Calculated properties

Calculations on an In atom (bonded to 6 O; 2.61 Å from the defect) at interstitial H (charge +1; as a hydroxyl; nearest metals Ga at 2.4 Å, Ga at 2.5 Å, In at 2.5 Å, In at 2.6 Å and Zn at 3.3 Å) in amorphous-phase InGaZnO4 with HSE06 on r2SCAN geometries (remark: such values missed their lab check, which had only other elements; a learned potential made the glass) yield a quadrupole coupling C_Q of ¹¹⁵In of -87 MHz. With r2SCAN on r2SCAN+rVV10 geometries, we obtain for an N atom (bonded to H and 2 C, and to Si of the surface) of intact adsorbed HNEt2 on bare CoSi2(111), ending in a Si-Co-Si trilayer (coverage 0.91 per nm²) a Bader charge of N (ground state) of -1.32 e, a Bader charge of N (with the core hole, counting its charge) of -1.28 e and an adsorbate's gain of Bader electrons with the core hole (which overstates the charge transfer) of 0.32. Calculations on the initial uptake of tetrakis(ethylmethylamido)hafnium after the inhibitor acetylacetone (enol) (100 Pa; a layer with a one-molecule gap in each cell wherever it stays) on Cu(111) (clean) vs. a-SiO2 (4.1 OH nm⁻²) (gas-phase precursor at a pressure of 10 Pa) with transition-state theory on rev-vdW-DF2//r2SCAN+rVV10 (no better than guessing on published processes) (remark: this method missed its lab check on sticking probabilities; first steps on ideal surfaces, not a film's selectivity; one patch of a glass that a learned potential made; the slab has a lower form; this approach missed its lab check on selectivity; uptake on Cu(111) is rough; uptake on SiO2 may be too high) yield a log10 of the uptake rate on Cu(111) over that on SiO2 (150 °C) of 0.0, a log10 of the uptake rate on Cu(111) over that on SiO2 (250 °C) of -0.4 and a log10 of the uptake rate on Cu(111) over that on SiO2 (350 °C) of -1.5. With r2SCAN-D4//PBE0-D3(BJ), we obtain for the gas-phase reaction Mg(NEtMe)2 → Mg(NHMe)(NEtMe) + C2H4 (remark: not checked against measurements) a reaction enthalpy at 298 K of 94.3 kJ/mol. Calculations on the reaction Si2H6(g) + Cl* → SiH3* + SiH3Cl(g) (exchange with a surface group; the two bonds swap partners) at a surface Si atom on Si(001) surface with a 2×1 surface unit cell and Cl termination (surface cell area 2.36 nm²) with r2SCAN+rVV10 (remark: not checked against measurements; includes a rearrangement after desorption) yield a desorption energy of the gaseous product of -0.12 eV. Calculations on the reaction PH3(g) + H* → PH2* + H2(g) (exchange with a surface group; the two bonds swap partners) at a surface Ge atom next to Ge on H-covered Si(001)-2×1 (2.36 nm² cell) with RPBE//r2SCAN+rVV10 (remark: not checked against measurements) yield an activation barrier (from the adsorbed state) of 2.00 eV, a transition-state energy (relative to the separated reactants) of 2.21 eV, a reverse barrier (from the adsorbed products) of 2.32 eV and an overall barrier (largest rise from any state to a later one, desorption included) of 2.21 eV. With r2SCAN + T-matrix and Boltzmann transport, we obtain for an interstitial Cl atom in cubic diamond (carbon) (-1 charge state, excluding phonon scattering by free carriers) (remark: this method missed its lab check on dopants that give free carriers) a threshold defect concentration (lowering the lattice thermal conductivity at 300 K by 10%) of 1.5e+18 cm⁻³ and a threshold defect concentration (lowering the lattice thermal conductivity at 300 K by 50%) of 2e+19 cm⁻³. With PBEsol (partly with r2SCAN force constants) + T-matrix and Boltzmann transport, we obtain for a B substitutional on Ga in zinc-blende gallium arsenide (#216) (charge q = 0, n_def = 1×10²⁰ cm⁻³) (remark: the same calculation in r2SCAN missed its lab check) a lattice thermal conductivity at 300 K (free paths limited by boundaries to 20 nm) of 5.11 W/(m K), a lattice thermal conductivity at 300 K (free paths limited by boundaries to 100 nm) of 10.2 W/(m K) and a lattice thermal conductivity at 300 K (free paths limited by boundaries to 1000 nm) of 18.6 W/(m K). With HSE06//r2SCAN+rVV10, we obtain for the removal of one surface atom as SiH4(g) on 4H-SiC(0001), with one H on each top Si atom, after adsorbing 4.1 H per nm² (surface unit cell of 0.98 nm²) (remark: not checked against measurements; a rebuilt layer, which a real surface needn't reach; an upper bound; on the hexagonally stacked one of this polytype's two terraces) a removal energy (at the easiest site found, with any ligands taken from the surface) of 1.38 eV. With harmonic transition-state theory on optB88-vdW//rev-vdW-DF2, we obtain for the reaction AlH(iPr-amd)* → Al(iPr-amd)* + H* on Al-terminated θ-CuAl2(001) (iPr-amd: N,N'-diisopropylacetamidinate) (remark: the same calculation in rev-vdW-DF2 missed its lab check on barriers) a log10 of the forward rate constant in s⁻¹ (200 °C) of 8.3, a log10 of the forward rate constant in s⁻¹ (300 °C) of 9.5, a log10 of the forward rate constant in s⁻¹ (400 °C) of 10.2 and a log10 of the backward rate constant in s⁻¹ (300 °C, per site at unit coverages) of 13.0. Calculations on W on Hf's site in monoclinic HfO2 (P21/c) (charge +2, atom: Hf with 7 O at 2.03 to 2.21 Å, 3.9 Å from the defect) with PBEsol ΔSCF on r2SCAN geometries (remark: such values missed their lab check, which had only other elements; the frozen core may make Hf's shifts 10 to 20% too large) yield a core-level Hf 4f binding-energy shift (relative to the perfect crystal) of 0.52 eV. Calculations on Mo(CO)6 adsorbed on a full inhibitor layer of benzotriazole (bound by benzotriazole → C6H5N3*; 2.0 per nm²), less one molecule per cell, on bare Mo(110) slab (1.54 nm² surface unit cell) with transition-state theory on rev-vdW-DF2//r2SCAN+rVV10 (remark: not checked against measurements; the adsorbed molecule has taken so much charge that it has all but reacted; with estimated vibrations) yield a Arrhenius activation energy of molecular desorption (250 °C) of 4.91 eV, a log10 of the rate constant of molecular desorption in s⁻¹ (150 °C) of -37.9, a log10 of the rate constant of molecular desorption in s⁻¹ (250 °C) of -26.7 and a log10 of the rate constant of molecular desorption in s⁻¹ (350 °C) of -19.2. With a collision-limit estimate on r2SCAN-D4//PBE0-D3(BJ), we obtain for the gas-phase reaction WCl5I → WCl5 + I (remark: not checked against measurements; spin-orbit coupling is treated only roughly) a log10 of an upper bound on the high-pressure rate constant in s⁻¹ (200 °C) of 6.4, a log10 of an upper bound on the high-pressure rate constant in s⁻¹ (300 °C) of 8.2 and a log10 of an upper bound on the high-pressure rate constant in s⁻¹ (400 °C) of 9.4. With r2SCAN, we obtain for an O atom (bonded to 3 Ga; 3.34 Å from the defect) at an O vacancy (charge 0; the missing O was bonded to 3 Ga; nearest metals Ga at 1.5 Å, Ga at 1.6 Å, Ga at 2.5 Å, Ga at 3.3 Å and Ga at 3.3 Å) in amorphous-phase Ga2O3 (remark: such values missed their lab check; a learned potential made the glass) a quadrupole coupling C_Q of ¹⁷O of 5.70 MHz and a field-gradient asymmetry η of 0.72. Calculations on the band of the O-H stretch of OH bonded to Al (3 modes per cell) on amorphous Al2O3 with 7.2 OH/nm² (1.1 nm² supercell) with PBEsol (remark: one small patch, and a learned potential made the glass) yield a mean length of the stretching bonds of 0.968 Å. Calculations on one H2O molecule in low-density amorphous form of SiO2 (at the migration bottleneck of one glass model, centred 3.02 Å from the nearest atom before gas insertion, tightest contact 2.19 Å from guest H to host O) with r2SCAN on r2SCAN+rVV10 geometries (remark: not checked against measurements; the glass is a bond-switching model; what the saddle joins is unconfirmed; a lower path may be missing; the top is approximate, as no saddle converged) yield a barrier to permeation (highest point of the easiest path through the glass, relative to the free gas) of -0.16 eV and a barrier to diffusion (highest point of the easiest path through the glass, relative to the lowest site) of 0.15 eV.